With DFT (PBEsol), we obtain for infinite-layer CaFeO2 (space group P4/mmm, no. 123) (lattice parameters set to CaCuO2 values) a DOS within ~0.2 eV of EF of 0.458 states/eV per atom, a mean carrier speed at the Fermi energy of 3.660 10⁵ m/s, a degree of spin polarisation around EF of -59.19 %, an arithmetic mean of the Voigt and Reuss shear moduli of 79.92 GPa, an E_Hill of 195.7 GPa and an elastic stiffness constant C11 of 285.6 GPa.
Calculations on KNaH4N2 (space group Pm) (at 4.5 GPa) with r2SCAN meta-GGA yield a V/N of 9.9 Å³ per atom.
Calculations on InI (space group F-43m) with DFT-LDA (remark: doubtful: it includes the strain energy of another functional's geometry) yield a ΔE relative to Cmcm of 264.3 meV atom⁻¹.
With DFT (PBE), we obtain for ordered Ge0.2Si0.8C (space group I-4m2, no. 119) (lattice parameters set to SnSi4C5 values) a mean NN distance of 1.948 Å and an average nearest-neighbor distance at the 4-coordinate Ge site of 2.012 Å.